Calculated properties

Q: What does r²SCAN give for a H_{i}-Be_{Ga} pair in gallium(III) antimonide (charge 0, C3v symmetry)?
A: The Be–H bond length at the defect (64-site supercell, single k-point) is 1.575 angstrom and the total spin magnetic moment is 0 Bohr magnetons.